Calculated properties

HSE06 on r²SCAN geometries run on low-density a-InGaZnO4 model with ρ = 4.75 g·cm⁻³, Zn atom (bonded to 4 O; 2.47 Å from the defect) at interstitial H (charge +1; as a hydroxyl; nearest metals Zn at 2.5 Å, In at 2.6 Å, Zn at 2.6 Å, In at 2.8 Å and In at 3.0 Å) (remark: such values missed their lab check; a learned potential made the glass) finished: nuclear quadrupole coupling constant C_Q of ⁶⁷Zn = -24.5 MHz